At the vdW-DF-cx level, ordered Ta₀.₅Nb₀.₅S₂ (Cm) shows a calculated energy band gap of 0.00 eV.
At the HSE06+D3(BJ) level, CSe2 (Pbcn) (at 6 GPa) shows a calculated energy band gap of 1.25 eV.